Task: estimate the LDA result for trigonal TiNbAlC (space group P-3m1, trigonal).
Answer: formation energy per atom -0.69 eV per atom

Task: estimate the SCAN result for PbHfSe3 (space group Amm2).
Answer: formation energy per atom -0.90 eV per atom

Task: estimate the PET-OMat-S (machine-learned potential) result for trigonal InGa2Al3As6 (space group P3m1, trigonal) (at the lattice parameters of InGa2Al3P6).
Answer: c44 25.01 GPa, ν (Hill average) 0.366, longitudinal sound velocity v_l (polycrystalline) 5.348 km/s, aggregate shear-wave velocity V_S 2.458 km/s and Debye characteristic temperature from elastic data 295.4 K

Task: estimate the EAM (force field) result for tetragonal TaMo7 (space group P4/mmm, tetragonal) (remark: without LO-TO splitting).
Answer: highest Γ-point phonon frequency 278 cm⁻¹

Q: What does WC give for a sheet of TaS2?
A: The calculated energy gap is 0.00 eV.

Task: estimate the PET-OMat-S (machine-learned potential) result for Pt5ZnAl2 (space group Cmmm).
Answer: formation energy per atom -0.78 eV per atom

Q: What does r²SCAN give for Ir8Li3ZnGe4 (space group I4/mmm)?
A: The lowest zone-centre optic mode frequency (negative when imaginary) is 77.44 cm⁻¹.

Task: estimate the GGA-PBEsol result for Co2Ag3Al3 (space group P4/mmm) (at 7.5 GPa).
Answer: change in cell volume -4.793 %

Task: estimate the GGA-PBEsol result for tetragonal CrRh4CuAl2 (space group P4/mmm, tetragonal).
Answer: magnetization M 0.28 Bohr magnetons per atom

Q: What does PET-MAD-S 1.6 (machine-learned potential) give for K2TiN2 (space group P-3m1)?
A: The c11 is 140.8 GPa, the c12 is 32.58 GPa, the c13 is 0.16 GPa, the c33 is 0.78 GPa and the c44 is 0.26 GPa.

Q: What does GLLB-SC give for anosovite-type tritantalum pentanitride (remark: doubtful)?
A: The hole eff. mass (directional harmonic avg.) is 0.621 m_e.

Task: estimate the GGA-PBEsol result for hexagonal Nb2SiC (space group P63/mmc, hexagonal) (+2% (0001) biaxial strain).
Answer: volume per atom 13.9 Å³ per atom